Calculated properties

When a Sn3Se4(100) slab in No. 12 (outermost layer 2 Se, subsurface Sn) is calculated with r2SCAN+rVV10, the work function Φ is 5.28 eV.

When a L10 PdZn(100) slab (outermost layer half a plane of Zn, subsurface Pd) is calculated with r²SCAN, the work function Φ is 4.24 eV.

When the (110) surface of ScMg2Ag in F-43m (ending in ScMg2Ag over ScMg2Ag) is calculated with r²SCAN, the work function Φ is 3.85 eV.

We ran r²SCAN on the (010) surface of FePt5 in Cmmm (ending in 2 Pt over FePt) and found that its work function Φ is 5.36 eV.

When a SmAg2Si2(101) slab in No. 139 (outermost layer half a plane of Sm, subsurface Ag) is calculated with r²SCAN, the work function Φ is 2.75 eV.

When a Sc3O(11-21) slab in No. 193 (outermost layer half a plane of O, subsurface Sc) is calculated with r²SCAN, the work function Φ is 3.46 eV.

When the (001) surface of YNi2Si2 in I4/mmm (ending in Si over 2 Ni) is calculated with r²SCAN, the work function Φ is 4.64 eV.

When a cubic perovskite BaNbO3(110) slab in No. 221 (outermost layer 2 O, subsurface BaNbO) is calculated with r²SCAN, the work function Φ is 4.88 eV.